1. BaCu2S2 (I41/amd), -1% (001) biaxial strain: PET-OMAD-S (machine-learned potential) strain energy Es 1.020 meV per atom, mean in-plane normal stress in the tension-positive convention -0.693 GPa
2. LiIrSe2 (R-3m), +1.5% biaxial strain in the (11-20) plane: WC strain energy Es 2.565 meV per atom, mean in-plane normal stress in the tension-positive convention 1.594 GPa
3. Al3B2As5 (Imm2), -3% (100) biaxial strain: DFT-r2SCAN strain energy Es 25.32 meV per atom, mean in-plane normal stress in the tension-positive convention -7.343 GPa
4. MgCdZnO3 (P3m1), -0.75% [1-100] uniaxial strain: DFT-PBEsol strain energy Es 0.239 meV per atom, tension-positive uniaxial stress -0.618 GPa
5. Al2PBi (I-42d), +3% uniaxial strain along [001]: DFT-r2SCAN strain energy Es 4.823 meV per atom, tension-positive uniaxial stress 2.087 GPa
6. Li2TiF6 (P-31m), +2.25% shear strain between [0001] and [1-100]: DFT-r2SCAN strain energy Es 0.801 meV per atom, τ 1.135 GPa
7. ZnHgTe2 (P3m1), +3% (11-20) biaxial strain: DFT-r2SCAN strain energy Es 13.64 meV per atom, mean in-plane normal stress in the tension-positive convention 2.203 GPa
8. ZnAlSbTe (R3m), +2% [1-100] uniaxial strain: DFT-r2SCAN strain energy Es 2.719 meV per atom, tension-positive uniaxial stress 1.504 GPa
9. BeCdSe2 (P-4m2), +0.5% biaxial strain in the (001) plane: WC strain energy Es 0.247 meV per atom, mean in-plane normal stress in the tension-positive convention 0.376 GPa
10. Li3SbS4 (P-43m), +1% biaxial strain in the (001) plane: MACE-MPA-0 (machine-learned potential) strain energy Es 0.579 meV per atom, mean in-plane normal stress in the tension-positive convention 0.408 GPa
11. Mg3ZnO4 (P3m1), +1% uniaxial strain along [0001]: DFT-PBEsol strain energy Es 0.495 meV per atom, tension-positive uniaxial stress 1.598 GPa
12. BaWF6 (Fm-3m), +2% [001] uniaxial strain: SevenNet-l3i5 (machine-learned potential) strain energy Es 2.972 meV per atom, tension-positive uniaxial stress 1.777 GPa
13. chalcopyrite CdGeAs2 (I-42d), +3.6% shear strain between [001] and [110]: DFT-r2SCAN strain energy Es 4.306 meV per atom, τ 1.504 GPa
14. ZnTe (F-43m), -1.2% uniaxial strain along [110]: CHGNet 0.3.0+D3(BJ) (machine-learned potential) strain energy Es 0.156 meV per atom, tension-positive uniaxial stress -0.150 GPa
15. Y2In2AlN5 (R-3m), +3% shear, axes [0001] and [11-20]: PET-MAD-S 1.6 (machine-learned potential) strain energy Es 3.213 meV per atom, τ 2.762 GPa
16. HfTiGe4 (Amm2), +2.4% (001) biaxial strain: PET-OMat-S (machine-learned potential) strain energy Es 11.67 meV per atom, mean in-plane normal stress in the tension-positive convention 4.387 GPa
17. Ga4B2As3Sb3 (P3m1), +0.5% biaxial strain in the (0001) plane: B1WC strain energy Es 0.434 meV per atom, mean in-plane normal stress in the tension-positive convention 0.750 GPa
18. laitakarite (Bi4Se3) (R-3m), -4.5% uniaxial strain along [1-100]: GFN1-xTB (tight binding) strain energy Es 8.822 meV per atom, tension-positive uniaxial stress -2.186 GPa
19. CoPS (Pmn21), under uniaxial strain of +2% in the [100] direction, other dimensions fixed: revTPSS strain energy Es 4.521 meV per atom, tension-positive uniaxial stress 5.476 GPa
20. La6Cu2SiGeSe14 (P3), -3.6% [1-100] uniaxial strain: PET-MAD-S 1.6 (machine-learned potential) strain energy Es 6.713 meV per atom, tension-positive uniaxial stress -2.279 GPa
21. HfTi4S10 (C2/m), +0.8% (001) biaxial strain: rVV10 strain energy Es 0.806 meV per atom, mean in-plane normal stress in the tension-positive convention 0.811 GPa
22. cubic BAs (F-43m), -1.5% uniaxial strain along [001]: DFT (LDA) strain energy Es 2.482 meV per atom, tension-positive uniaxial stress -3.839 GPa
23. Sb2Se2Te (R3m), under uniaxial strain of -3% in the [0001] direction, other dimensions fixed: optB86b-vdW strain energy Es 4.291 meV per atom, tension-positive uniaxial stress -1.646 GPa
24. tellurantimony (Sb2Te3), +1.6% [1-100] uniaxial strain: r²SCAN+D3(BJ) strain energy Es 1.464 meV per atom, tension-positive uniaxial stress 0.903 GPa